Simulation summary

InLiCs2Cl6 (Fm-3m), using the Cs2LiFeCl6 cell parameters / r2SCAN / mean NN distance: 2.733 angstrom / avg. NN distance at the In site (6 neighbors): 2.518 angstrom
TaLa3S7 (Cmcm), (001) biaxial strain, ε∥ = +3%, ε⊥ = 0 / PBEsol / strain energy per atom: 18.92 meV atom⁻¹ / average in-plane stress (tensile positive): 4.355 GPa
SnTe2 (tin ditelluride) (Pa-3), +1.5% biaxial strain parallel to (111) / r2SCAN / cell volume per atom: 36.8 Å³/atom
LaAs2 (lanthanum diarsenide) (Cmmm) / PBEsol / E_f: -1.04 eV atom⁻¹
AlInPAs (P3m1), +1.5% [1-100] uniaxial strain / HSE06 / calculated E_gap: 1.54 eV
Co3Mn (P4/mmm) / PBEsol / cell volume per atom: 11.0 Å³/atom
Al2PtTa4Nb (Pm) / PET-OMAD-S (machine-learned potential) / minimum optical phonon frequency ω_min at the Γ point (imaginary modes negative): 77.44 cm^-1
In2PdMg5 (I4/mmm), +0.5% biaxial strain parallel to (001) / PBEsol / cell volume per atom: 20.0 Å³/atom